Simulation summary

r²SCAN run on TiCdBaSe4 [P4/nbm], in the BaZnTiSe4 lattice finished: mean NN distance = 2.566 Å, average Cd-site bond length (4 nearest neighbors) = 2.593 Å
rVV10 run on CdPdAu6 [I4/mmm], at 2 GPa finished: mean atomic volume = 18.2 A^3/atom
r²SCAN run on Lu3S4 [C2/m] finished: mean separation ⟨d⟩ between lutetium and its 6 closest neighbors = 2.678 Å
HSE06 run on LiAg4Cl5 [I4/m] finished: ΔHf = -0.85 eV/atom
N12 run on Mg2Cs2AsSb [P4mm] finished: mean atomic volume = 33.4 A^3/atom
TASK run on BiHfLaO6 [P312] finished: calculated min. direct gap = 3.260 eV
HSE06+BSE run on magnesium niobate [C2/m] finished: binding energy of the first direct exciton = 1.124 eV, lowest optically allowed excitonic transition energy = 4.521 eV, index of refraction n at a wavelength of 589 nm accounting for electron-hole attraction = 2.154
HSE06+D3 run on GeCl3 [R-3], in the SiCl3 lattice finished: calculated band gap = 4.87 eV
r²SCAN run on Pt2Ga3 [P-3m1] finished: near-Fermi-level density of states (DOS, window half-width ≈ 0.2 eV) = 0.229 states/eV per atom
r²SCAN run on Ga4CdZnO8 [C2/m] finished: ΔHf = -1.84 eV/atom
r2SCAN+SOC run on Cr2SrC2 [I4/mmm], -1% (001) biaxial strain finished: near-Fermi-level density of states (DOS, window half-width ≈ 0.2 eV) = 0.521 states/eV per atom, largest on-site spin moment = 1.980 Bohr magnetons, largest absolute orbital contribution to an atom's magnetic moment = 0.004 Bohr magnetons
SCAN+rVV10 run on Al3AuHf3Si2 [P-62m] finished: near-Fermi-level density of states (DOS, window half-width ≈ 0.2 eV) = 0.476 states/eV per atom
r²SCAN run on CaSr2BaTe4 [P2/m], -0.5% (100) biaxial strain finished: lattice parameter a = 8.264 Å, length of lattice vector b = 4.732 Å, c lattice constant = 8.202 Å, mass density = 4.734 g/cm3, mean NN distance = 3.328 Å, shortest Te–neighbor distance in the first coordination shell = 3.298 Å
r2SCAN+D3(BJ) run on calcium indate [Fd-3m] finished: mean atomic volume = 14.1 A^3/atom
PBEsol run on K4H2ClBr [P2/m] finished: lowest zone-center optical phonon frequency (negative if imaginary) = 55.50 cm^-1, mean clamped-ion dielectric constant = 2.659, mean long-wavelength refractive index = 1.631
HSE06 run on GaAgGe5 [P4/mmm] (remark: without LO-TO splitting) finished: highest phonon wavenumber at q = 0 (without LO–TO splitting) = 158 cm^-1